Computed values

- GdS (space group Fm-3m): SevenNet-0 (machine-learned potential) volume 22.0 Å³/atom